Computed values

| Compound | System | Theory | Remark | G(INT4, adduct) − G(separated reactants) at 25 °C [kJ/mol] | Free energy of TS5 (3 H transfers) relative to isolated reactants at 25 °C [kJ/mol] | Gibbs free energy of the fifth intermediate (adduct) relative to the separated reactants at 25 °C [kJ/mol] | Relative free energy of TS6 (Si-N scission, 25 °C, isolated reactants = 0) [kJ/mol] | G_rel of the product complex (25 °C, reference: infinitely separated reactants) [kJ/mol] |
|---|---|---|---|---|---|---|---|---|
| Si–N bond cleavage by H3PO4 together with H3O⁺ in the silicon nitride cluster model Si(NH2)3-N(SiH3)2 in aqueous solution | 3 more waters included explicitly, 1 mol dm⁻³ etchant with its components already associated, proceeds associatively | LC-ωPBE-D3(BJ)/SMD//B3LYP-D4 | this method missed its lab check | -156.4 | -104.2 | -132.1 | -103.8 | -127.9 |